| Formula | Symmetry | Case | Functional | Remark | Surface energy [J m⁻²] |
|---|---|---|---|---|---|
| Ta3Ti | Fm-3m | (110) surface, 7.0 Å film | optB88-vdW | doubtful: it includes the strain energy of another functional's geometry | 2.4 |
| GaAl2Sb3 | P3m1 | (11-20) face, slab thickness = 8.7 Å | PBEsol | - | 0.6 |
| SrSi2 | P4332 | (001) face, slab thickness = 8.2 Å | SCAN | doubtful: it includes the strain energy of another functional's geometry | 1.0 |
| NiCo2SiGe | P-6m2 | (11-20) face, slab thickness = 7.6 Å | PET-OMat-S (machine-learned potential) | - | 1.6 |